With r²SCAN, we obtain for Nd2Rh2Al in Immm, orthorhombic (5 GPa) a D(E) averaged from about 0.2 eV below to about 0.2 eV above EF of 0.840 states/eV per atom, a DOS spin polarization near EF of 29.28 % and a largest single-site spin moment (m_max) of 2.823 Bohr magnetons.
With LDA, we obtain for In4Se5S3 in Cm (Cm order with 44% unlike pairs) (remark: doubtful: the gap is so narrow that the bands may be crossed or inverted) a calculated electronic band gap of 0.13 eV.
With SOGGA, we obtain for Bi2AsSe2 in C2/m, monoclinic (remark: doubtful: it includes the strain energy of another functional's geometry) an enthalpy of formation of -0.21 eV/atom.
Calculations on Li2MgGeS4 in I-4, tetragonal with HSE06 yield a calculated direct band gap of 4.240 eV.
Calculations on Sn6Ge5Si in P3m1, trigonal (-2.4% biaxial strain in (0001), no Poisson relaxation) with SevenNet-l3i5 (machine-learned potential) yield a ΔE vs. the undeformed cell of 11.29 meV/atom and a mean in-plane normal stress in the tension-positive convention of -2.699 GPa.
With r²SCAN, we obtain for InAl5P2As4 in P3m1, trigonal (2 GPa) an average electron effective mass of 0.34 mₑ.
Calculations on Na2I3BrF2 in I4mm, tetragonal with r2SCAN+D3(BJ) yield a hole effective mass (harmonic mean over directions) of 0.994 mₑ.
With r²SCAN, we obtain for In2Al6As7Bi in P3m1, trigonal a volumetric mass density of 4.639 g cm⁻³, an average distance from each atom to its closest neighbor of 2.516 angstrom, a lattice parameter along the a axis of 4.110 angstrom, a c of 27.53 angstrom and a mean Bi-site bond distance (CN = 4) of 2.781 angstrom.
Calculations on Ag2MnGeSe4 in I-42m, tetragonal with GGA-PBEsol yield a lowest ω_opt(Γ) (< 0 if imaginary) of 33.20 cm-1.
With MACE-MPA-0 (machine-learned potential), we obtain for CaTiAs2O8 in P-3, trigonal (remark: doubtful) a volume per atom of 14.1 Å^3/atom.
Calculations on MgBe3Se4 in P-43m, cubic with PET-OMAD-S (machine-learned potential) yield an enthalpy of formation of -0.85 eV/atom.
Calculations on LaCo in P6_3/mmc, hexagonal (under biaxial strain of -1% in the (0001) plane) with GGA-PBEsol yield a D(E) averaged from about 0.2 eV below to about 0.2 eV above EF of 0.727 states/eV per atom, an average electron speed at the Fermi level of 3.665 10⁵ m/s, a DOS spin polarization near EF of -7.05 %, a largest single-site spin moment (m_max) of 0.658 Bohr magnetons, a MAE per atom (> 0 for easy axis) of -0.241 meV/atom and a MAE density (easy axis if positive) of -1.817 MJ/m³.